binary-encounter-Bethe (BEB) theory on G0W0 levels//ωB97X-D3(BJ) run on gaseous SnH2(OMe), name: dihydrido(methoxo)tin (remark: not checked against measurements) finished: electron impact energy at maximum σ_ion = 68 eV
RPBE//r2SCAN+rVV10 run on a-Al2O3 with 7.2 OH/nm², etch step *Al + *OH + HI(g) → *Al-I + H2O(g) (HI turning OH into H2O), 1.11 nm² slab cell (remark: not checked against measurements; a higher saddle may lie on the way; a lower path may exist; one patch of a glass that a learned potential made; other bonds change too; the saddle covers only a later part of the step; the surface is metastable, as it has a lower form) finished: activation energy from the adsorbed state = 0.01 eV, ETS − E_separated reactants = 0.08 eV
r2SCAN+rVV10 run on Pca2₁ HfO2 with Ca on 3.12% and Ta on 6.25% of the cation sites, unstressed, disorder represented by a single Hf29Ta2CaO64 quasirandom cell finished: ECN of O = 3.4, average bond distance of O to its bonded neighbors = 2.125 Å
DFT-HSE06 run on h-BN (space group P63/mmc), nearest-neighbor B(N)–Al(B) pair, at the measured lattice, charge +1, spin 1/2, about Cs symmetry, nucleus: Al with 3 N at 1.77 to 1.99 Å, part of the defect, 2.19 Å from the atom with the most spin (remark: the isotropic part lacks core polarization) finished: principal ²⁷Al hyperfine coupling of smallest magnitude = 143 MHz, intermediate-magnitude principal value of the ²⁷Al hyperfine tensor = 144 MHz, largest-magnitude principal value of the ²⁷Al hyperfine tensor = 194 MHz
rev-vdW-DF2//r2SCAN+rVV10 run on otherwise clean GaN(10-10), reaction H2O(g) + CH3* → OH* + CH4(g) (exchange with a surface group; the molecule's H atom bonds to the surface group's C atom, and the rest of the molecule stays on the surface) at a surface Ga atom, a neighbouring N bears H, 1.32 nm² cell (remark: not checked against measurements) finished: E(separated products) − E(separated reactants) = -0.77 eV
LAK on r2SCAN geometries run on amorphous In-Ga-Zn-O (In:Ga:Zn = 2:1:1), nearest metal to an H on metal at an O vacancy holding two H (charge 0) (remark: such values missed their lab check, which had only other elements; a learned potential made the glass; some sites include a lasting rearrangement of the glass) finished: average absolute ¹¹⁵In quadrupole coupling constant C_Q over 8 sites occupied by In = 252 MHz, unsigned quadrupolar coupling C_Q of the ¹¹⁵In nucleus, lowest value among 8 sites where the species is In = 114 MHz, maximum magnitude of the ¹¹⁵In quadrupolar coupling constant C_Q over 8 In sites = 374 MHz, site-to-site variation in the absolute ¹¹⁵In quadrupole coupling constant C_Q (1σ, 8 indium sites) = 85 MHz, site-averaged ¹¹⁵In quadrupolar coupling magnitude abs(C_Q) over 5 sites bonded to 4 O and 1 H = 277 MHz, site-averaged ¹¹⁵In quadrupolar coupling magnitude abs(C_Q) over 3 sites bonded to 5 O and 1 H = 212 MHz
r2SCAN ΔSCF run on zinc-blende GeSi (space group F-43m), Pd(Si), an ordered alloy, charge +2, atom: Si with 4 Ge at 2.39 to 2.42 Å, 3.9 Å from the defect (remark: such values missed their lab check; one k-point can split like atoms by about 0.3 eV; the frozen core may make Si's shifts 10 to 20% too large; less sure, as charge may have moved towards the hole) finished: Si 2p core-level binding energy shift from the defect-free crystal = 0.40 eV, core-hole screening component of the silicon 2p XPS chemical shift vs. the defect-free crystal = -0.05 eV
B3LYP-D4/C-PCM run on the second transition state in the aqueous cleavage of the Si-P bond of Si(OH)3-PH2 (a cluster model of phosphorus-doped silicon) by HF2⁻, 3 further explicit waters, etchant at 1 mol/L, associative path; at this point: Si-P breaks finished: Si(central)–P(leaving) bond length = 2.916 Å, absolute value of the imaginary frequency = 127 1/cm
harmonic transition-state theory on RPBE//rev-vdW-DF2 run on I loss from TaI2* to give TaI* and I* on the Al-terminated (110) facet of Al3Ta already carrying 17.2 Al adatoms per nm², slab cell with a surface area of 1.4 nm² (remark: the surface itself rearranges; an adsorbed state may be short-lived) finished: log10(kf/s⁻¹) at 200 °C = 10.3, log10(kf/s⁻¹) at 300 °C = 10.9, log10(kf/s⁻¹) at 400 °C = 11.3
r2SCAN+rVV10//rev-vdW-DF2 run on MoO2F2 on Mo(110) with 10.7 preadsorbed O atoms per nm², slab cell with a surface area of 1.12 nm² (remark: the same calculation in rev-vdW-DF2 missed its lab check on clean surfaces; the layer rearranges into a higher form than its reference, and a lower one may exist; it may split as it lands; the layer has a lower arrangement that the search missed) finished: ΔE_ads relative to the clean surface (positive = weaker adsorption) = 1.59 eV
r2SCAN-D4/SMD//B3LYP-D4 run on breaking of the Sc-O bond in a cluster model of Sc2O3, Sc(OH)2(H2O)-OSc(OH)2(H2O), by HF with H3O⁺ participation in the aqueous phase, 1 M pre-complexed etchant, +3 explicit H2O, new metal-ligand bond forms first (remark: this method missed its lab check; the metal has fewer neighbors than in many solids, so may react far more easily than its film; the metal may hold too few waters; ωB97M-V's barriers on metals are below measured ones; forms with a further bridge, which can be much lower, were left out) finished: lg(k/s⁻¹) per bond from Eyring theory at 25 °C and c(preassociated etchant) = 1 mol/L = 4.5
RPBE//rev-vdW-DF2 run on CH2NH2(a) → CH2(a) + NH2(a) on the platinum (111) surface finished: Ea from the adsorbed reactant = 1.86 eV
rev-vdW-DF2 run on α-cristobalite SiO2(101) with 4.9 single silanols per nm², band of the Si-O stretch of OH bonded to Hf and Si (one mode per cell) at the reacting site before the step O-HfCl3* + HCOOH → O-HfCl2(O2CH)* + HCl (earlier: HfCl4 binds at O-H and loses Cl as HCl), 1.6 nm² cell (remark: not checked against measurements; less sure, as it couples to atoms that were held) finished: absolute IR intensity A per cell (E-field perpendicular to the surface) = 31 km/mol
PBEsol on r2SCAN geometries run on Ti5Si3 (space group P63/mcm), Fe on Si's site finished: magnetic moment on the Fe atom = 0 μ_B
r2SCAN + T-matrix and Boltzmann transport run on zinc-blende BP (space group F-43m), Cl(i), charge state +1, free-carrier scattering neglected, defect concentration 1 × 10²⁰ cm⁻³ (remark: this method missed its lab check on dopants that give free carriers) finished: lattice thermal conductivity at 300 K with defect scattering from force-constant changes only (defect mass neglected) = 240 W m⁻¹ K⁻¹
LDA on r2SCAN+rVV10 geometries run on a free-standing (111) film of 2 cation layers cut from polar orthorhombic (Pca21) HfO2, polar axis c, with 4 × (O replaced by 2 F) on each face per 45 Å² cell (remark: not checked against measurements) finished: bulk energy difference ΔE, parent phase minus monoclinic (P21/c) phase = 48.6 meV per cation
r2SCAN+rVV10 run on Ge(111) covered by 1 ML H (one per top Ge atom), etch step (*Ge)GeBr3 + Br(g) → *Ge• + GeBr4(g) (Br• breaking the last Ge-Ge back bond; once the site has reacted with 2 HBr), 1.25 nm² slab cell (remark: without the halogen atom's spin-orbit coupling) finished: zero-point energy contribution to the adsorption energy prior to reaction = 0.01 eV, ZPE(separated products) − ZPE(separated reactants) = 0.00 eV
DFT-r2SCAN run on amorphous In-Ga-Zn-O (In:Ga:Zn = 10:1:1), In atom (bonded to 4 O; to 5 O without the defect; 2.51 Å from the defect) at an O vacancy holding two H (charge +2; as one H on metal and a hydroxyl; the missing O was bonded to 3 In and 1 Ga; nearest metals Ga at 1.8 Å, In at 2.2 Å, In at 2.5 Å, In at 2.8 Å and In at 3.6 Å) (remark: not checked against measurements; a learned potential made the glass; includes a lasting rearrangement of the glass; without the cell's charged background, about 0.2 eV higher per unit of positive charge; with the core hole its sign may differ) finished: In 1s BE shift (initial state only) vs. mean In BE of the defect-free film = 0.42 eV, initial-state ΔBE(In 1s) vs. the same atom without the defect = 0.20 eV
DFT-HSE06 run on silicon dangling bond back-bonded to three N atoms with an F atom added, near the interface of Si3N4 on the polar faces of Al0.25Ga0.75N, Si3N4/Al0.25Ga0.75N interface #2 (N-polar, (000-1)), 1.0 Å on the amorphous Si3N4 side (remark: one site in one model; the site was built around H, so may be tight; a lower structure may be missing; not checked against measurements) finished: defect passivation energy with a reservoir of F2 molecules and a mid-gap Fermi level in Al0.25Ga0.75N (negative for an exothermic reaction) = -4.44 eV, energy of passivation by HF with release of 1/2 H2 (exothermic if negative), Fermi level at mid-gap of Al0.25Ga0.75N = -1.53 eV
LAK on r2SCAN geometries run on amorphous ternary oxide containing indium and gallium in a mole ratio of 3 to 1, O atom (bonded to 4 In at 2.09 to 2.31 Å), no defects, quench #8 (remark: such values missed their lab check; a learned potential made the glass) finished: NQCC C_Q for ¹⁷O = 1.27 MHz
RPBE ΔSCF on r2SCAN+rVV10 geometries run on (2×2)-O_hcp/Ru(0001) at θ_O = 0.25, surface Ru atom (bonded to H, O and 9 Ru, and to Si of the adsorbate; 1.0 Å below the adsorbate-free surface's top heavy atom) beside intact adsorbed SiH2(NEt2)2, at a coverage of 0.57/nm² (remark: its lab check passed, but had no case like this; partly dissociated, with a bond stretched by over 18%; at best metastable, as a reacted form is lower; a bond of the surface opens) finished: Ru 3d5/2 binding energy (referenced to the Fermi level, calibrated to one measured line) = 280.16 eV, Ru 3d5/2 BE shift from the substrate signal = 0.16 eV
r2SCAN+rVV10 run on lone Cr adatom on pristine Si(100) (asymmetric dimers, p(2×2) periodicity) (remark: the adatom is metastable, as it's lower once it enters or rearranges the surface) finished: d(ad–Si), shortest, most stable site = 2.50 Å, vertical distance above the outermost atom of the clean surface, at the minimum-energy site = 0.89 Å, Bader partial charge at the energetically preferred site = 0.69 e, absolute Hirshfeld spin moment of the adatom at its most stable site = 4.09 μ_B
binary-encounter-Bethe (BEB) theory on G0W0 levels//ωB97X-D3(BJ) run on gaseous SnH2(AsH3), name: (arsine)dihydridotin (remark: not checked against measurements) finished: total cross section for ionization by electron impact at 10 eV = 0.795 Å², total cross section for ionization by electron impact at 12 eV = 2.03 Å², total cross section for ionization by electron impact at 15 eV = 3.95 Å², total cross section for ionization by electron impact at 20 eV = 6.98 Å², total cross section for ionization by electron impact at 30 eV = 10.2 Å², total cross section for ionization by electron impact at 50 eV = 11.6 Å²
RPBE at r2SCAN's lattice run on monoclinic Ga2O3, nearest-neighbor O(i)–Al(Ga) pair, q = +1, 6-coordinate Ga and 3-coordinate O sites, point group C1 finished: d(O–O) at the defect = 1.351 Å, average Al–O bond length over 4 bonds to the defect Al = 1.883 Å
r2SCAN+rVV10 run on Pca2₁ Hf0.5Zr0.5O2 with Ca on 3.12% and Ta on 6.25% of the cation sites, zero pressure, single Zr15Hf14Ta2CaO64 SQS realization, uniform (no nucleation or domain walls) switching via Pbcm with through-plane O displacement past the cations finished: transition-state volume per cation = 32.74 Å3, calculated band gap (at the transition state) = 4.2 eV
PBEsol on HSE06 geometries run on wurtzite AlN (space group P63mc), nearest-neighbor v(N)–Li(Al) pair, charge -2, spin 1/2, about Cs symmetry, nucleus: Al with 3 N at 1.92 to 1.96 Å, 2.99 Å from the atom with the most spin, mean of 2 alike (remark: the isotropic part lacks core polarization) finished: ²⁷Al isotropic hyperfine coupling constant = 90.0 MHz, ²⁷Al anisotropic hyperfine constant b (A∥ = a + 2b) = 12.0 MHz
r2SCAN on HSE06 geometries run on rock-salt MgO, nearest-neighbor N(O)–N(O) pair, charge +3, spin 1/2, about C2v symmetry, nucleus: O with 6 Mg at 1.91 to 2.18 Å, 3.03 Å from the atom with the most spin, mean of 2 alike finished: CQ(¹⁷O) = -0.64 MHz, Voronoi atomic spin population ρ = 0.005 electrons
r2SCAN ΔSCF run on amorphous In-Ga-Zn-O (In:Ga:Zn = 1:1:4), O atom (neighbours Zn at 1.97 Å (which has 3 O), Zn at 1.99 Å (4 O), In at 2.12 Å (6 O), Zn at 2.15 Å (4 O); H at 2.24 Å; 2.04 Å from the defect) at an O vacancy with one H 4.2 Å away (charge -1; as H on metal; the missing O was bonded to 4 Zn; the metals nearest to the vacant site are Zn at 1.5 Å, Zn at 1.7 Å, In at 2.1 Å, Zn at 2.7 Å and Zn at 3.3 Å) (remark: not checked against measurements; a learned potential made the glass; it may ionize in a larger cell; metals trap two of the electrons, and in HSE06 such forms are almost never as stable as charge +1; without the cell's charged background, about 0.2 eV higher per unit of positive charge) finished: O 1s core-level shift (CLS) from the mean O binding energy in the pristine film = -0.83 eV
TASK run on Si dangling bond (backed by three C) with Sb in place of the Si near the interface of nitrided SiO2 on the polar faces of 4H-SiC, 0.7 Å deep on the 4H-SiC side of interface 1, nitrided SiO2/Si-face 4H-SiC(0001) (remark: one site in one model; one charge is only metastable; the same calculation in HSE06 missed its lab check) finished: +2/+1 trap level above the valence band edge of 4H-SiC = -0.78 eV, +1/0 trap level above the valence band edge of 4H-SiC = -0.47 eV
optB88-vdW//rev-vdW-DF2 run on Al(CH3)Cl(a) → AlCl(a) + CH3(a) on the cobalt (0001) surface (remark: the same calculation in rev-vdW-DF2 missed its lab check) finished: Ea from the adsorbed reactant = 0.42 eV
G0W0@ωB97X-D3(BJ)//ωB97X-D3(BJ) run on gaseous GeCl3(OEt), name: trichloro(ethoxy)germane finished: binding energy of occupied level 7, counted from the highest, with levels of like energy grouped = 14.1 eV, binding energy of occupied level 8, counted from the highest, with levels of like energy grouped = 14.2 eV, binding energy of occupied level 9, counted from the highest, with levels of like energy grouped = 14.7 eV, binding energy of occupied level 10, counted from the highest, with levels of like energy grouped = 15.2 eV, binding energy of occupied level 11, counted from the highest, with levels of like energy grouped = 16.3 eV, binding energy of occupied level 12, counted from the highest, with levels of like energy grouped = 16.8 eV
RPBE//rev-vdW-DF2 run on reaction Ni(dmap)2* + H* → Ni(dmap)* + Hdmap* on Ni/Si-terminated NiSi(111) precovered with 2.6 H per nm², 1.54 nm² cell, Hdmap: 1-dimethylamino-2-propanol, dmap: 1-dimethylamino-2-propoxide (remark: the barrier may be far too high, as the path may not begin at the reactant's lowest pose; the clean surface's value is doubtful; the barrier may be too low, as DFT didn't follow the whole path; the clean surface was searched harder than the layer; the clean surface's cell may differ in width) finished: ΔΔE_TS (covered − clean, each vs. gas phase) = 0.59 eV